Calculated properties

1. US2I2 in C2/m: r2SCAN+rVV10 net magnetization 0.00 μB per atom